DFT results

orthorhombic SrMg₂Au₃ (Cmcm, No. 63) | r2SCAN | field gradient Vzz (Sr) -1.11 ×10²¹ V/m² | field gradient's asymmetry (Sr) 0.96 | quadrupole coupling size (Sr) 8.21 MHz | highest NQR line (Sr) 1.26 MHz | field gradient Vzz (Mg) 1.14 ×10²¹ V/m² | field gradient's asymmetry (Mg) 0.27
triclinic C₁₂H₁₂F₄I₂N₂ (P1̄, No. 2) | r2SCAN+rVV10 | electrons per atom (filled shells, I 5p) 4.8 | band centre from the valence band top (filled shells, I 5p) -2.09 eV | electrons per atom (filled shells, F 2p) 5.2 | band centre from the valence band top (filled shells, F 2p) -6.86 eV
Sr2CaSnS4 (P2/m) | r2SCAN+rVV10 | mean Bader basin volume (Sr) 18.5 Å³ | mean Bader basin volume (Ca) 13.8 Å³ | mean Bader basin volume (Sn) 22.8 Å³ | mean Bader basin volume (S) 32.7 Å³
orthorhombic Mg₅Pd₆Au (Immm, No. 71) | r2SCAN | volume 16 Å³/atom
ScZrAl (I4mm) | r2SCAN | wavelength (dip in reflectance) 450 nm | reflectance (dip in reflectance) 46 %
orthorhombic Bi₂TiO₅ (Cmc2₁, No. 36) | r2SCAN | nearest neighbours (Ti–O) 1.79 Å | nearest neighbours (Bi–O) 2.15 Å
trigonal SrCoAsO₆ (P312, No. 149) | r2SCAN+U | distance to the next valence band of its spin 0.18 eV
tetragonal MgRhAu₂ (I4/mmm, No. 139) | r2SCAN | formation energy -0.3 eV/atom